Sn₀.₁₂Ge₀.₂₁Se₀.₆₇ glass | r2SCAN+rVV10 (remark: a learned potential made the glass) | ρ 4.478 g/cc | E-modulus 17.4 GPa | mean coordination number 2.63 | mean bond distance 2.445 Å | per-atom formation energy -0.230 eV atom⁻¹
amorphous Si75La25 oxide | a learned potential | ρ 3.260 g/cc | total atomic number density 65.83 atoms/nm³ | average coordination number of the cations 4.677
Ge₀.₂₃Si₀.₃₇Te₀.₄ glass | r2SCAN with HSE06's shift (remark: a learned potential made the glass; this method failed a lab check: Tauc gap, between like materials) | calculated optical band gap Eg from the Tauc plot 0.782 eV
Si₀.₆₁La₀.₃₉O₁.₈ glass | r2SCAN with HSE06's shift (remark: a learned potential made the glass) | refractive index at 633 nm 1.747
Si₀.₆₁Ge₀.₃₄Zn₀.₀₅O₁.₉₅ glass | r2SCAN with HSE06's shift (remark: a learned potential made the glass) | calculated optical band gap Eg from the Tauc plot 5.55 eV | refractive index at 633 nm 1.532
Sn₀.₅₂Si₀.₂₃In₀.₁₉Zr₀.₀₆O₁.₉ glass | r2SCAN+rVV10 (remark: a learned potential made the glass) | ρ 5.535 g/cc | E-modulus 104 GPa | average coordination number of the cations 5.40 | mean bond distance 2.012 Å | per-atom formation energy -2.12 eV atom⁻¹
Sn₀.₆₁Ga₀.₃Ge₀.₀₉O₁.₈₅ glass | r2SCAN+rVV10 (remark: a learned potential made the glass) | ρ 6.111 g/cc | E-modulus 125 GPa | average coordination number of the cations 5.45 | mean bond distance 2.008 Å | per-atom formation energy -1.80 eV atom⁻¹
amorphous Ta78Al22 oxide | r2SCAN with HSE06's shift (remark: a learned potential made the glass) | calculated optical band gap Eg from the Tauc plot 4.71 eV | refractive index at 633 nm 2.029
Ti₀.₅₂Nb₀.₂₄Ge₀.₁₅Ta₀.₀₉O₂.₁₇ glass | r2SCAN with HSE06's shift (remark: a learned potential made the glass) | calculated optical band gap Eg from the Tauc plot 4.17 eV | refractive index at 633 nm 2.217
GaInOx glass (Ga:In = 55:45) | r²SCAN (remark: a learned potential made the glass) | dielectric constant κ (static) 13.6
amorphous As31Ga17Te29Se23 | r2SCAN with HSE06's shift (remark: a learned potential made the glass; this method failed a lab check: Tauc gap, between like materials) | calculated optical band gap Eg from the Tauc plot 1.01 eV
amorphous In36Ga25Zn25Sn14 oxide | r2SCAN+rVV10 (remark: a learned potential made the glass) | ρ 6.213 g/cc | E-modulus 111 GPa | average coordination number of the cations 5.07 | mean bond distance 2.049 Å | per-atom formation energy -1.79 eV atom⁻¹
non-crystalline Fe₀.₆₄Co₀.₁₈B₀.₁₈ | r²SCAN (remark: a learned potential made the glass) | ρ 7.602 g/cc | mean coordination number 12.3 | mean bond distance 2.473 Å | per-atom formation energy 0.0186 eV atom⁻¹
Y₀.₉Al₀.₀₅Zr₀.₀₅O₁.₅₃ glass | r²SCAN (remark: a learned potential made the glass) | dielectric constant κ (static) 18.1
Ge₀.₀₅Te₀.₄₅Se₀.₅ glass | r²SCAN (remark: a learned potential made the glass) | dielectric constant κ (static) 22.2
amorphous Si51Sr49 oxynitride with 34% N | r²SCAN (remark: a learned potential made the glass) | ΔE_form -2.445 eV atom⁻¹
Nb₀.₇₅Ge₀.₂₅O₂.₃₈ glass | r2SCAN+rVV10 (remark: a learned potential made the glass) | ρ 4.032 g/cc | E-modulus 60.0 GPa | average coordination number of the cations 5.17 | mean bond distance 1.910 Å | per-atom formation energy -2.58 eV atom⁻¹
amorphous Sb30Ga12Se33Te25 | r2SCAN+rVV10 (remark: a learned potential made the glass) | ρ 5.384 g/cc | E-modulus 22.7 GPa | mean coordination number 2.77 | mean bond distance 2.679 Å | per-atom formation energy -0.216 eV atom⁻¹
La₀.₃₈Ti₀.₃Hf₀.₁₇Nb₀.₁₅O₁.₈₉ glass | r2SCAN+rVV10 (remark: a learned potential made the glass) | ρ 6.017 g/cc | E-modulus 100 GPa | average coordination number of the cations 6.44 | mean bond distance 2.235 Å | per-atom formation energy -3.53 eV atom⁻¹
Hf₀.₇₅Ta₀.₁₅Al₀.₁O₂.₀₂ glass | r2SCAN+rVV10 (remark: a learned potential made the glass) | ρ 8.876 g/cc | E-modulus 150 GPa | average coordination number of the cations 6.29 | mean bond distance 2.075 Å | per-atom formation energy -3.58 eV atom⁻¹
silicon strontium oxynitride glass (Sr/(Si+Sr) = 0.38, N/(N+O) = 0.06) | r2SCAN with HSE06's shift (remark: a learned potential made the glass) | calculated optical band gap Eg from the Tauc plot 5.73 eV | refractive index at 633 nm 1.626
Zr₀.₆₉Mg₀.₃₁O₁.₆₉ glass | r2SCAN with HSE06's shift (remark: a learned potential made the glass) | calculated optical band gap Eg from the Tauc plot 5.21 eV | refractive index at 633 nm 2.084
Ta₀.₈Hf₀.₁₃Si₀.₀₇O₂.₄ glass | r2SCAN+rVV10 (remark: a learned potential made the glass) | ρ 7.430 g/cc | E-modulus 90.4 GPa | average coordination number of the cations 5.61 | mean bond distance 1.958 Å | per-atom formation energy -3.09 eV atom⁻¹
AsSbTeSe glass (atomic ratio As:Sb:Te:Se = 17:11:43:29) | r2SCAN with HSE06's shift (remark: a learned potential made the glass; this method failed a lab check: Tauc gap, between like materials) | calculated optical band gap Eg from the Tauc plot 0.798 eV
amorphous Si19Ge11Sb8Te62 | r2SCAN with HSE06's shift (remark: a learned potential made the glass) | refractive index at 1550 nm 3.465
As₀.₀₆Sb₀.₁₇Te₀.₂Se₀.₅₇ glass | r²SCAN (remark: a learned potential made the glass) | dielectric constant κ (static) 20.8
Ge₀.₃₁As₀.₁₅Te₀.₅₄ glass | r2SCAN with HSE06's shift (remark: a learned potential made the glass) | refractive index at 1550 nm 4.395
Si₀.₅₆Al₀.₂₅Zr₀.₁₉O₁.₈₈ glass | r2SCAN with HSE06's shift (remark: a learned potential made the glass) | calculated optical band gap Eg from the Tauc plot 5.88 eV | refractive index at 633 nm 1.653
Ge₀.₂₃Si₀.₀₇Se₀.₇ glass | HSE06 (remark: a learned potential made the glass) | calculated Eg excluding tail states 2.38 eV
amorphous Sn30In28Zn24Ga18 oxide | r2SCAN+rVV10 (remark: a learned potential made the glass) | ρ 6.282 g/cc | E-modulus 111 GPa | average coordination number of the cations 5.23 | mean bond distance 2.053 Å | per-atom formation energy -1.77 eV atom⁻¹
In₀.₇Sn₀.₃Ox glass | r2SCAN+rVV10 (remark: a learned potential made the glass) | ρ 6.719 g/cc | E-modulus 110 GPa | average coordination number of the cations 5.69 | mean bond distance 2.130 Å | per-atom formation energy -1.77 eV atom⁻¹
Si₀.₅₇Ca₀.₄₃O₁.₅₇ glass | r2SCAN with HSE06's shift (remark: a learned potential made the glass) | calculated optical band gap Eg from the Tauc plot 6.26 eV | refractive index at 633 nm 1.605